Calculated properties

LAK ΔSCF on r2SCAN geometries run on monoclinic-phase HfO2(010) between two Mo(110) electrodes, Mo atom (bonded to 1 O at 2.23 Å and 10 Mo at 2.65 to 3.26 Å; 3.1 Å from the defect's centre; in the electrode's outer plane) at H on O's site (1.8 Å into the monoclinic HfO2(010) from the electrode's outer plane) in a stack (remark: atoms' shifts narrowly missed their lab check; one small model of the interface; atoms move off their sites) finished: Mo 3d core-level shift relative to the same atom in the defect-free structure = -0.21 eV
r2SCAN ΔSCF on HSE06+D3(BJ) geometries run on non-crystalline HfO2 on top of a single MoS2 monolayer, Mo atom (bonded to 5 S at 2.38 to 2.40 Å and 1 Cl at 2.47 Å; bonded to the added Cl; 3.1 Å into the monolayer MoS2 from the interface) at Cl on S's site with added H (charge +1; spin moment 1 μB; 0.6 Å into the monolayer MoS2 from the interface) in a stack (remark: atoms' shifts narrowly missed their lab check; one small model of the interface; the mean of any spin-split line) finished: Mo 3d binding-energy shift relative to the defect-free monolayer MoS2 mean line = 0.06 eV